Computed values

TbNiAl4 [Cmcm] by DFT (r2SCAN) -> ΔH<sub>f</sub> -0.59 eV/atom
Rb3Ce2MgSe6 [C2/m] by r²SCAN+rVV10 -> ΔH<sub>f</sub> -1.77 eV/atom
MoPd<sub>3</sub>Cu<sub>2</sub> [P4/mmm, No. 123] by DFT (r2SCAN) -> ΔH<sub>f</sub> -0.08 eV/atom
Cs<sub>2</sub>KLuAs<sub>2</sub> [Ibam, No. 72] by r²SCAN+rVV10 -> ΔH<sub>f</sub> -0.92 eV/atom
Pd<sub>9</sub>PtIn<sub>2</sub> [P4/mmm, No. 123] by DFT (r2SCAN) -> ΔH<sub>f</sub> -0.33 eV/atom
Zr<sub>4</sub>Co<sub>2</sub>Ga<sub>5</sub> [P2/m, No. 10] by DFT (r2SCAN) -> ΔH<sub>f</sub> -0.50 eV/atom
C<sub>14</sub>H<sub>12</sub>Br<sub>2</sub>N<sub>8</sub>O<sub>4</sub>Pd [P-1, No. 2] by r²SCAN+rVV10 -> ΔH<sub>f</sub> -0.27 eV/atom
LuBiSe<sub>3</sub> [R3m, No. 160] by r²SCAN+rVV10 -> ΔH<sub>f</sub> -1.23 eV/atom